First-principles data

HfNb2Fe9 (space group R-3m)
functional: r2SCAN
states at the Fermi level per eV per atom of its element (Hf 5d): 0.32
states at the Fermi level per eV per atom of its element (Nb 4d): 1.28
states at the Fermi level per eV per atom of its element (Fe 3d): 0.43

Ca2Sc2CBi2 (space group I4/mmm)
functional: r2SCAN
states at the Fermi level per eV per atom of its element (Ca 3d): 0.013
states at the Fermi level per eV per atom of its element (Sc 3d): 0.040
states at the Fermi level per eV per atom of its element (C 2p): 0.037
states at the Fermi level per eV per atom of its element (Bi 6s): 0.001
states at the Fermi level per eV per atom of its element (Bi 6p): 0.020

La2PdSn3 (space group Pmm2)
functional: r2SCAN
states at the Fermi level per eV per atom of its element (La 5d): 0.53
states at the Fermi level per eV per atom of its element (La 4f): 0.059
states at the Fermi level per eV per atom of its element (Pd 4d): 0.10
states at the Fermi level per eV per atom of its element (Sn 5s): 0.038
states at the Fermi level per eV per atom of its element (Sn 5p): 0.16

TiPd2Zn (space group Pmmn)
functional: r2SCAN
states at the Fermi level per eV per atom of its element (Ti 3d): 1.21
states at the Fermi level per eV per atom of its element (Pd 4d): 0.22
states at the Fermi level per eV per atom of its element (Zn 3d): 0.011

SrCu2Ga3 (space group Cmcm)
functional: r2SCAN
states at the Fermi level per eV per atom of its element (Sr 4d): 0.28
states at the Fermi level per eV per atom of its element (Cu 3d): 0.063
states at the Fermi level per eV per atom of its element (Ga 4s): 0.016
states at the Fermi level per eV per atom of its element (Ga 4p): 0.19

LaScNi2Si4 (space group Amm2)
functional: r2SCAN
states at the Fermi level per eV per atom of its element (La 5d): 0.45
states at the Fermi level per eV per atom of its element (La 4f): 0.080
states at the Fermi level per eV per atom of its element (Sc 3d): 0.58
states at the Fermi level per eV per atom of its element (Ni 3d): 0.33
states at the Fermi level per eV per atom of its element (Si 3p): 0.20

CaCu5-type LaNi5 (space group P6/mmm)
functional: r2SCAN
states at the Fermi level per eV per atom of its element (La 5d): 0.24
states at the Fermi level per eV per atom of its element (La 4f): 0.044
states at the Fermi level per eV per atom of its element (Ni 3d): 0.67

CuTi16S32 (space group R3m)
functional: r2SCAN
states at the Fermi level per eV per atom of its element (Cu 3d): 0.046
states at the Fermi level per eV per atom of its element (Ti 3d): 0.32
states at the Fermi level per eV per atom of its element (S 3p): 0.040

Hf3Ag2 (space group I4/mmm)
functional: r2SCAN
states at the Fermi level per eV per atom of its element (Hf 5d): 1.09
states at the Fermi level per eV per atom of its element (Ag 4d): 0.039

Pd8Cu2Si (space group C2/m)
functional: r2SCAN
states at the Fermi level per eV per atom of its element (Pd 4d): 0.49
states at the Fermi level per eV per atom of its element (Cu 3d): 0.21
states at the Fermi level per eV per atom of its element (Si 3p): 0.24

BaAg3Si (space group I4mm)
functional: r2SCAN
states at the Fermi level per eV per atom of its element (Ba 5d): 0.48
states at the Fermi level per eV per atom of its element (Ag 4d): 0.050
states at the Fermi level per eV per atom of its element (Si 3p): 0.46

MoIrP (space group Pnma)
functional: r2SCAN
states at the Fermi level per eV per atom of its element (Mo 4d): 0.31
states at the Fermi level per eV per atom of its element (Ir 5d): 0.20
states at the Fermi level per eV per atom of its element (P 3p): 0.031

Mn3Be2Si4 (space group C2/c)
functional: r2SCAN
states at the Fermi level per eV per atom of its element (Mn 3d): 0.38
states at the Fermi level per eV per atom of its element (Si 3p): 0.016

Mg3Au4 (space group R-3)
functional: r2SCAN
states at the Fermi level per eV per atom of its element (Au 5d): 0.046

Pd9Ag2Sn (space group P4/mmm)
functional: r2SCAN
states at the Fermi level per eV per atom of its element (Pd 4d): 0.97
states at the Fermi level per eV per atom of its element (Ag 4d): 0.081
states at the Fermi level per eV per atom of its element (Sn 5s): 0.14
states at the Fermi level per eV per atom of its element (Sn 5p): 0.22

Ba2AgZn3Ge4 (space group P-4m2)
functional: r2SCAN
states at the Fermi level per eV per atom of its element (Ba 5d): 0.26
states at the Fermi level per eV per atom of its element (Ag 4d): 0.11
states at the Fermi level per eV per atom of its element (Zn 3d): 0.014
states at the Fermi level per eV per atom of its element (Ge 4s): 0.027
states at the Fermi level per eV per atom of its element (Ge 4p): 0.51

BaCa4Mg5 (space group P4/mmm)
functional: r2SCAN
states at the Fermi level per eV per atom of its element (Ba 5d): 1.16
states at the Fermi level per eV per atom of its element (Ca 3d): 0.81

InTi5S8 (space group C2/m)
functional: r2SCAN
states at the Fermi level per eV per atom of its element (In 5s): 0.024
states at the Fermi level per eV per atom of its element (In 5p): 0.13
states at the Fermi level per eV per atom of its element (Ti 3d): 0.94
states at the Fermi level per eV per atom of its element (S 3p): 0.074

Sc6SbAs2Se3 (space group C2/m)
functional: r2SCAN
states at the Fermi level per eV per atom of its element (Sc 3d): 0.72
states at the Fermi level per eV per atom of its element (Sb 5s): 0.004
states at the Fermi level per eV per atom of its element (Sb 5p): 0.10
states at the Fermi level per eV per atom of its element (As 4s): 0.003
states at the Fermi level per eV per atom of its element (As 4p): 0.046
states at the Fermi level per eV per atom of its element (Se 4p): 0.062

RaHg5 (space group P6/mmm)
functional: r2SCAN
states at the Fermi level per eV per atom of its element (Ra 6d): 0.51
states at the Fermi level per eV per atom of its element (Hg 5d): 0.005

Zr2TaMo (space group P4mm)
functional: r2SCAN
states at the Fermi level per eV per atom of its element (Zr 4d): 1.13
states at the Fermi level per eV per atom of its element (Ta 5d): 0.74
states at the Fermi level per eV per atom of its element (Mo 4d): 1.17

Sr4YTe5 (space group I4/m)
functional: r2SCAN+rVV10
states at the Fermi level per eV per atom of its element (Sr 4d): 0.34
states at the Fermi level per eV per atom of its element (Y 4d): 1.25
states at the Fermi level per eV per atom of its element (Te 5s): 0.002
states at the Fermi level per eV per atom of its element (Te 5p): 0.042

Cu3PS4 (space group P-43m)
functional: r2SCAN
states at the Fermi level per eV per atom of its element (Cu 3d): 0.023
states at the Fermi level per eV per atom of its element (P 3p): 0.00
states at the Fermi level per eV per atom of its element (S 3p): 0.018

RhAg2Ga8 (space group C2/m)
functional: r2SCAN
states at the Fermi level per eV per atom of its element (Rh 4d): 0.30
states at the Fermi level per eV per atom of its element (Ag 4d): 0.060
states at the Fermi level per eV per atom of its element (Ga 4s): 0.067
states at the Fermi level per eV per atom of its element (Ga 4p): 0.22

ordered Ga0.25Al0.75 (space group I4/mmm)
functional: r2SCAN
states at the Fermi level per eV per atom of its element (Ga 4s): 0.12
states at the Fermi level per eV per atom of its element (Ga 4p): 0.22
states at the Fermi level per eV per atom of its element (Al 3p): 0.23

Pt6AuZn5 (space group Immm)
functional: r2SCAN
states at the Fermi level per eV per atom of its element (Pt 5d): 0.22
states at the Fermi level per eV per atom of its element (Au 5d): 0.11
states at the Fermi level per eV per atom of its element (Zn 3d): 0.008

V2Ga3 (space group P4/m)
functional: r2SCAN
states at the Fermi level per eV per atom of its element (V 3d): 0.91
states at the Fermi level per eV per atom of its element (Ga 4s): 0.013
states at the Fermi level per eV per atom of its element (Ga 4p): 0.11

Sc4Ru5Al (space group P4/mmm)
functional: r2SCAN
states at the Fermi level per eV per atom of its element (Sc 3d): 0.34
states at the Fermi level per eV per atom of its element (Ru 4d): 1.09
states at the Fermi level per eV per atom of its element (Al 3p): 0.20

Ca3Ru2Ga9 (space group Immm)
functional: r2SCAN
states at the Fermi level per eV per atom of its element (Ca 3d): 0.38
states at the Fermi level per eV per atom of its element (Ru 4d): 1.19
states at the Fermi level per eV per atom of its element (Ga 4s): 0.039
states at the Fermi level per eV per atom of its element (Ga 4p): 0.34

Hf4Nb2Sn3C3 (space group C2/c)
functional: r2SCAN
states at the Fermi level per eV per atom of its element (Hf 5d): 0.46
states at the Fermi level per eV per atom of its element (Nb 4d): 0.72
states at the Fermi level per eV per atom of its element (Sn 5s): 0.035
states at the Fermi level per eV per atom of its element (Sn 5p): 0.21
states at the Fermi level per eV per atom of its element (C 2p): 0.076

LaRhP (space group P213)
functional: r2SCAN
states at the Fermi level per eV per atom of its element (La 5d): 0.47
states at the Fermi level per eV per atom of its element (La 4f): 0.056
states at the Fermi level per eV per atom of its element (Rh 4d): 0.39
states at the Fermi level per eV per atom of its element (P 3p): 0.21

Ba2BiSbSe5 (space group Cmc2_1)
functional: r2SCAN+rVV10
states at the Fermi level per eV per atom of its element (Ba 5d): 0.005
states at the Fermi level per eV per atom of its element (Bi 6s): 0.00
states at the Fermi level per eV per atom of its element (Bi 6p): 0.030
states at the Fermi level per eV per atom of its element (Sb 5s): 0.011
states at the Fermi level per eV per atom of its element (Sb 5p): 0.014
states at the Fermi level per eV per atom of its element (Se 4p): 0.014